luzonite Ga3AlAs4 (P-43m), interstitial Mg, an ordered alloy, in the growth that favours it most, with chemical potentials relative to the elements of -0.72 eV for Mg by r2SCAN with HSE06 band edges (remark: a lower state may be missing; not checked against measurements) -> energy of formation for net charge +2 with the electron chemical potential at the VBM 0.33 eV, E_form (E_F at midgap) 2.00 eV
Ga7AlAs8 (F-43m), Au on the Ga site, ordered alloy, substitution at a 4a site surrounded by 4 arsenic atoms on average 2.46 Å away, grown to best favour this substitution, with gold and gallium chemical potentials of 0 and -0.83 eV referenced to the pure elements by r2SCAN with HSE06 band edges (remark: not checked against measurements) -> energy of formation for net charge -1 with the electron chemical potential at the VBM 2.04 eV, energy of formation for net charge -2 with the electron chemical potential at the VBM 2.99 eV, E_form (E_F at midgap) 1.29 eV
Al4Sb3As (P-43m), Pd on the Al site, ordered phase of the alloy, optimal growth conditions for incorporation, chemical potentials of -1.36 eV (Pd) and -0.48 eV (Al) relative to their elemental references by r2SCAN+rVV10 with HSE06 band edges (remark: not checked against measurements) -> energy of formation for net charge +1 with the electron chemical potential at the VBM 2.28 eV, energy of formation for net charge 0 with the electron chemical potential at the VBM 2.62 eV, energy of formation for net charge -1 with the electron chemical potential at the VBM 3.35 eV, energy of formation for net charge -2 with the electron chemical potential at the VBM 4.75 eV, E_form (E_F at midgap) 2.62 eV
rhombohedral BaTiO3, Mn on the Ba site, best-case growth conditions for incorporation, μ_Mn = -1.58 eV and μ_Ba = -4.31 eV with the elemental standard states as zero by r2SCAN with HSE06 band edges (remark: not checked against measurements) -> energy of formation for net charge +5 with the electron chemical potential at the VBM -3.58 eV, energy of formation for net charge +4 with the electron chemical potential at the VBM -3.88 eV, energy of formation for net charge +2 with the electron chemical potential at the VBM -1.90 eV, energy of formation for net charge +1 with the electron chemical potential at the VBM -1.10 eV, E_form (E_F at midgap) 0.88 eV